First-principles data

[r2SCAN] KNaGeO₃ [Pna2₁]: lattice thermal conductivity along a at 300 K by the Boltzmann equation in r2SCAN = 1.57 W/(m K), lattice thermal conductivity along b at 300 K by the Boltzmann equation in r2SCAN = 1.38 W/(m K), lattice thermal conductivity along c at 300 K by the Boltzmann equation in r2SCAN = 1.66 W/(m K), free path beyond which half of the heat is carried at 300 K by the Boltzmann equation in r2SCAN = 9.5 nm, mean lattice thermal conductivity with one isotope of each element at 300 K by the Boltzmann equation in r2SCAN = 1.55 W/(m K), share of the heat-carrying phonons' scattering that is by four-phonon collisions at 300 K by the Boltzmann equation in r2SCAN = 16.0 %
[r2SCAN] La₆WO₁₂ [R3̄]: lattice thermal conductivity along a at 300 K by the Boltzmann equation in r2SCAN = 3.25 W/(m K), lattice thermal conductivity along b at 300 K by the Boltzmann equation in r2SCAN = 3.25 W/(m K), lattice thermal conductivity along c at 300 K by the Boltzmann equation in r2SCAN = 3.99 W/(m K), free path beyond which half of the heat is carried at 300 K by the Boltzmann equation in r2SCAN = 30.8 nm, mean lattice thermal conductivity with one isotope of each element at 300 K by the Boltzmann equation in r2SCAN = 3.50 W/(m K), share of the heat-carrying phonons' scattering that is by four-phonon collisions at 300 K by the Boltzmann equation in r2SCAN = 5.5 %
[r2SCAN] Cd6PtO8 [Fm-3m]: lattice thermal conductivity along a at 300 K by the Boltzmann equation in r2SCAN = 5.25 W/(m K), lattice thermal conductivity along b at 300 K by the Boltzmann equation in r2SCAN = 5.25 W/(m K), lattice thermal conductivity along c at 300 K by the Boltzmann equation in r2SCAN = 5.25 W/(m K), free path beyond which half of the heat is carried at 300 K by the Boltzmann equation in r2SCAN = 62.4 nm, mean lattice thermal conductivity with one isotope of each element at 300 K by the Boltzmann equation in r2SCAN = 5.29 W/(m K), share of the heat-carrying phonons' scattering that is by four-phonon collisions at 300 K by the Boltzmann equation in r2SCAN = 9.2 %
[r²SCAN+rVV10] Li₂Zn₂W₂O₉ [P3̄c1]: lattice thermal conductivity along a at 300 K by the Boltzmann equation in r2SCAN = 2.01 W/(m K), lattice thermal conductivity along b at 300 K by the Boltzmann equation in r2SCAN = 2.01 W/(m K), lattice thermal conductivity along c at 300 K by the Boltzmann equation in r2SCAN = 1.84 W/(m K), free path beyond which half of the heat is carried at 300 K by the Boltzmann equation in r2SCAN = 13.3 nm, mean lattice thermal conductivity with one isotope of each element at 300 K by the Boltzmann equation in r2SCAN = 1.98 W/(m K), share of the heat-carrying phonons' scattering that is by four-phonon collisions at 300 K by the Boltzmann equation in r2SCAN = 13.8 %